Simulation summary

Compound, Symmetry, Case, Theory, Remark, Result
an extra Nb atom in amorphous W64B20N16, -, "relaxed from the largest voids, mean over sites", RPBE on r²SCAN geometries, not checked against measurements; a learned potential made the glass, incorporation energy with respect to bulk Nb -0.06 eV
MoP, P-6m2, "carbon trapped by the phosphorus vacancy, relative to the defect-free crystal, C adjacent to 6 Mo, CH4 as C source and H2 as by-product, pure P as reservoir for the removed P", r²SCAN+rVV10 on rescaled r²SCAN geometries, not checked against measurements, solution energy without ZPE correction 3.58 eV; solution energy E_sol with r²SCAN ZPE 2.98 eV
Ta4N5, I4/m, "Cd substitutional on N (CdN), most stable of the symmetry-inequivalent sites", optB86b-vdW on r²SCAN geometries, not checked against measurements, "defect formation energy of dissolved Cd, chemical potentials set by bulk Cd and N2 5.57 eV"
Co, P6_3/mmc, "S at an interstitial site (S_i), FM, lowest-energy site, S coordinated by 7 Co, relative to S2 gas", PBEsol on rescaled RPBE geometries, not checked against measurements, solution energy without ZPE correction 1.52 eV; heat of solution with the ZPE correction calculated in RPBE 1.57 eV
an extra Y atom in amorphous MoN, -, "relaxed from the largest voids, mean over sites", RPBE on r²SCAN geometries, not checked against measurements; a learned potential made the glass; the glass settled further at some sites, incorporation energy with respect to bulk Y -1.96 eV
interstitial Sb in organosilicate glass (SiCOH) where methyl groups number one-third of the Si atoms, -, "q = -1, EF = Eg/2 above the VBM, average of the lowest-energy sites of all cells", HSE06 on r²SCAN geometries, not checked against measurements; the glass is a bond-switching model, E_sol (ref. free Sb atom) 1.68 eV
Ta2C, P-3m1, "chlorine trapped by the carbon vacancy, C vacancy creation plus Cl insertion beside 6 Ta, chemical potentials set by Cl2 gas and pure carbon", r2SCAN, not checked against measurements, solution energy without ZPE correction 4.64 eV; dissolution energy including zero-point vibrational energy 4.70 eV
Ta2N, P-31m, "Bi substitutional on Ta (BiTa), element-rich limits at μi = μi(pure element) or where a vacancy formation energy reaches zero, other compounds neglected", RPBE on r²SCAN geometries, not checked against measurements, dissolution energy of Bi from bulk Bi (Ta-rich) 5.28 eV; dissolution energy of Bi from bulk Bi (N-rich) 4.10 eV